Simulation summary

monoclinic Sn$_{2}$PtS$_{4}$Se$_{2}$ [Cm], 2D form, 2L; GLLB-SC; mean electron effective mass 1.14 electron masses
In2MnTeO8 [Cmmm]; r2SCAN; mean electron effective mass 1.08 electron masses